Simulation summary

Ag2Ta4O11 (space group No. 167), (11-20) facet by r2SCAN -> semilocal electron affinity 4.24 eV, semilocal ionisation energy 7.14 eV
SrBi2Te4 (space group No. 166), (0001) facet by r²SCAN+rVV10 -> semilocal electron affinity 4.43 eV, semilocal ionisation energy 5.33 eV
K3BP2 (space group C2/c), (11-1) surface by r²SCAN+rVV10 (remark: about 0.9 eV less on a face of like energy) -> semilocal electron affinity 1.21 eV, semilocal ionisation energy 3.22 eV
cubic K2SiF6, (111) facet by r²SCAN+rVV10 -> semilocal electron affinity -0.39 eV, semilocal ionisation energy 8.31 eV
CsVOF3 (space group No. 55), (110) facet by r²SCAN+rVV10 -> semilocal electron affinity 3.09 eV, semilocal ionisation energy 5.00 eV
orthorhombic HoFeO3, (100) facet by r²SCAN+rVV10 (remark: about 0.3 eV more on a face of like energy; 4f levels left out) -> semilocal electron affinity 4.13 eV, semilocal ionisation energy 5.77 eV
orthorhombic Zr3N4, (100) facet by r²SCAN+rVV10 (remark: about 0.7 eV less on a face of like energy) -> semilocal electron affinity 4.06 eV, semilocal ionisation energy 5.47 eV
orthorhombic perovskite CaTiO3, (100) facet by r²SCAN+rVV10 (remark: about 0.3 eV less on a face of like energy) -> semilocal electron affinity 4.05 eV, semilocal ionisation energy 6.88 eV
SmInO3 (space group No. 62), (121) facet by r²SCAN+rVV10 (remark: about 0.6 eV less on a face of like energy; 4f levels left out) -> semilocal electron affinity 3.32 eV, semilocal ionisation energy 6.75 eV
Li2GeO3 (space group No. 36), (100) facet by r²SCAN+rVV10 -> semilocal electron affinity 2.04 eV, semilocal ionisation energy 6.50 eV
CsTe4 (space group No. 14), (001) facet by r²SCAN+rVV10 (remark: about 0.4 eV less on a face of like energy) -> semilocal electron affinity 3.17 eV, semilocal ionisation energy 3.79 eV
Nd3AlSe6 (space group Cmc21), (110) surface by r²SCAN+rVV10 (remark: 4f levels left out) -> semilocal electron affinity 3.78 eV, semilocal ionisation energy 5.78 eV
Sr3Ga2O6 (space group No. 139), (001) facet by r²SCAN+rVV10 -> semilocal electron affinity 2.39 eV, semilocal ionisation energy 4.28 eV
SrSi7N10 (space group Pc), (100) surface by r²SCAN+rVV10 (remark: from the mean of two faces 0.5 eV apart) -> semilocal electron affinity 0.95 eV, semilocal ionisation energy 5.44 eV
ScV3O9 (space group P21/m), (021) surface by r²SCAN+rVV10 (remark: about 0.4 eV less on a face of like energy; the crystal distorts in a learned potential) -> semilocal electron affinity 6.93 eV, semilocal ionisation energy 8.10 eV
RbTlO (space group No. 12), (100) facet by r²SCAN+rVV10 -> semilocal electron affinity 2.00 eV, semilocal ionisation energy 3.54 eV
Ga2GeTe (space group I-42d), (110) surface by r²SCAN+rVV10 -> semilocal electron affinity 4.02 eV, semilocal ionisation energy 4.80 eV
Ga4GeC4 (space group No. 186), (0001) facet by r²SCAN+rVV10 -> semilocal electron affinity 2.36 eV, semilocal ionisation energy 3.32 eV
NaScSnO4 (space group No. 26), (010) facet by r²SCAN+rVV10 -> semilocal electron affinity 3.66 eV, semilocal ionisation energy 7.17 eV
InV3O9 (space group No. 15), (10-1) facet by r²SCAN+rVV10 (remark: about 1.0 eV less on a face of like energy) -> semilocal electron affinity 6.52 eV, semilocal ionisation energy 9.57 eV
ordered As2Se0.75S2.25 (space group No. 2), (01-1) facet by r²SCAN+rVV10 -> semilocal electron affinity 4.88 eV, semilocal ionisation energy 5.94 eV
Sn2OI2 (space group No. 12), (111) facet by r2SCAN -> semilocal electron affinity 3.59 eV, semilocal ionisation energy 5.30 eV
Tl2CdSnTe4 (space group No. 121), (110) facet by r²SCAN+rVV10 (remark: about 1.0 eV more on a face of like energy) -> semilocal electron affinity 3.78 eV, semilocal ionisation energy 4.02 eV
Pb2P2O7 (space group No. 2), (001) facet by r2SCAN -> semilocal electron affinity 2.24 eV, semilocal ionisation energy 6.35 eV